{"formula": "Sn4Ge2SeTe5", "sg": "P3m1, no. 156", "xc": "TASK", "calculated band gap [eV]": 0.38}